Calculated properties

With r²SCAN, we obtain for GaAuV6 in C2/m an average QTAIM charge of V of 0.37 e, an average QTAIM charge of Au of -1.72 e and an average QTAIM charge of Ga of -0.50 e. With r²SCAN, we obtain for PtNi8Si4B2 in I-42m a ⟨ε2^inter⟩ (800–2500 nm) of 30.